Computed values

[r2SCAN-D4//ωB97X-D3(BJ)] gas-phase dissociation MoO2Cl(NEt2) → MoO2Cl + NEt2 (remark: not checked against measurements): bond dissociation energy at 0 K = 3.63 eV